At the HSEsol level, YZn2AlSi (yttrium zinc aluminum silicide) (Imm2, orthorhombic) shows a calculated band gap of 0.0 eV.